With r2SCAN+D3(BJ), we obtain for C10H12P2O4 [P-1] a calculated band gap of 3.94 eV. With DD-RSH-CAM, we obtain for Na2AgTlF6 [R3] a calculated band gap of 5.98 eV. Calculations on Ni5InP [P4/mmm] with OFR2 yield a calculated band gap of 0.00 eV. With TPSSh, we obtain for Bi3SbS2Te4 [R3m] (-3.6% biaxial strain in the (0001) plane) a calculated band gap of 1.13 eV. With SOGGA11, we obtain for Zr2N2Te [Immm] (+2% biaxial strain in the (001) plane) a calculated band gap of 0.22 eV. With PBEsol+DMFT, we obtain for Pd2CuIn [Fm-3m] a calculated band gap of 0.00 eV. Calculations on ScCN2F [Cmcm] with r2SCAN+SOC yield a calculated band gap of 2.26 eV. With HSE06, we obtain for Mg3Al2P4 [C2/c] (at 3 GPa) a calculated band gap of 1.89 eV. Calculations on TlInF2 [Amm2] with HSE06 yield a calculated band gap of 2.27 eV. With HSE06, we obtain for Cu2Ga4S6IBr [P1] (at 3 GPa) a calculated band gap of 2.35 eV. With HSE06, we obtain for ScIrCo2 [P4/mmm] (on the lattice of ScIrRh2) a calculated band gap of 0.00 eV. With PBEsol, we obtain for Fe2CoPd [P-6m2] a calculated band gap of 0.00 eV. With AM05, we obtain for Hg3ZnS2Se2 [Cmm2] a calculated band gap of 0.00 eV. With vdW-DF, we obtain for KCdGeO3F [P-6m2] (on the lattice of KSrGeO3F) a calculated band gap of 0.72 eV. Calculations on AlGa3TeSeS2 [P1] with HSE06+D3 yield a calculated band gap of 1.81 eV. Calculations on Ba2ReNiO6 [Fm-3m] (on the lattice of Ba2UNiO6) with HSE06 yield a calculated band gap of 0.00 eV. Calculations on TaCoPd6 [P-6m2] with HSEsol yield a calculated band gap of 0.00 eV. With PBEsol, we obtain for CoPdCu4Zn6 [I4/mmm] a calculated band gap of 0.00 eV. Calculations on TiAg2Al [P4/mmm] with PBEsol yield a calculated band gap of 0.00 eV. With LDA, we obtain for manganese aluminum (MnAl) [Pm-3m] (-0.75% uniaxial strain along [111]) a calculated band gap of 0.00 eV. Calculations on C6H5ClN2O2 [Pc] (at 1 GPa) with revPBE0 yield a calculated band gap of 2.86 eV. Calculations on ScAuAl [P-62c] (-0.8% biaxial strain in the (10-10) plane) with AM05 yield a calculated band gap of 0.00 eV. With HISS, we obtain for C34H44 [P-1] (at 1 GPa) a calculated band gap of 2.30 eV. Calculations on Sr5N2Se2 [C2/m] with DD-RSH-CAM yield a calculated band gap of 1.84 eV.